A Ga atom (with a share of the trapped electrons; neighbours O at 1.84, 1.90 and 1.94 Å; nearest metal Ga at 2.42 Å; 1.64 Å from the defect) at an O vacancy (charge 0; the missing O was bonded to 3 Ga; nearest metals Ga at 1.5 Å, Ga at 1.6 Å, Ga at 2.3 Å, In at 3.5 Å and Ga at 3.7 Å) in amorphous In-Ga oxide (In:Ga = 1:5) was studied in HSE06 on r2SCAN geometries (remark: such values missed their lab check; a learned potential made the glass), where its nuclear quadrupole coupling constant C_Q of ⁷¹Ga equals -21.3 MHz and its asymmetry parameter η of the electric field gradient tensor equals 0.70.
A Ga atom (bonded to 4 O; 3.66 Å from the defect) at interstitial H (charge -1; as H on metal; nearest metals Ga at 1.6 Å, Ga at 2.0 Å, Ga at 3.1 Å, Ga at 3.6 Å and Ga at 3.6 Å) in amorphous Ga2O3 was studied in r2SCAN (remark: such values missed their lab check; a learned potential made the glass; usually not the lowest form at this charge), where its nuclear quadrupole coupling constant C_Q of ⁷¹Ga equals 16.2 MHz and its asymmetry parameter η of the electric field gradient tensor equals 0.17.